{"compound": "Si-N bond-breaking reaction in wet etching of silicon nitride (modeled as a Si(NHSiH3)2(NH2)-NH2 cluster) by aqueous OH⁻ with N(CH3)4⁺", "system": "associative reaction path, 1 M etchant as a preformed complex, 3 added explicit waters", "method": "B3LYP-D4/C-PCM", "remark": "this method missed its lab check; ωB97M-V's Si-N barriers are far below those from measured etch rates", "Gibbs energy rise at 25 °C (between the two points that set ωB97M-V's barrier) [kJ/mol]": 62.5}
{"compound": "the aqueous cleavage of the Si-O bond of Si(OH)2F-OSi(OH)3 (a cluster model of SiO2) by H3PO4", "system": "1 further explicit water, etchant at 1 mol/L, associative path", "method": "B3LYP-D4/C-PCM", "remark": "this method missed its lab check", "Gibbs energy rise at 25 °C (between the two points that set ωB97M-V's barrier) [kJ/mol]": 44.5}
{"compound": "NH2O⁻-induced rupture of the Si–C bond of Si(OH)2F-CH2SiH3 (a molecular model of SiC or SiCO) in aqueous media", "system": "1 M etchant, 3 more waters treated explicitly, associative channel", "method": "B3LYP-D4/C-PCM", "remark": "this method missed its lab check; B3LYP-D4 and ωB97M-V disagree, so the saddle may be misplaced", "Gibbs energy rise at 25 °C (between the two points that set ωB97M-V's barrier) [kJ/mol]": 171.4}
{"compound": "oxidation by H2O2(aq) combined with F⁻ of the silicon-germanium bond in the Si(GeH3)2(OH)-GeH3 cluster used to model SiGe", "system": "nonconcerted oxidation, 3 additional explicit H₂O, 1 M preformed etchant complex", "method": "B3LYP-D4/C-PCM", "remark": "this method missed its lab check; ωB97M-V's barriers for Ge and SiGe are far above those from measured etch rates", "Gibbs energy rise at 25 °C (between the two points that set ωB97M-V's barrier) [kJ/mol]": 75.1}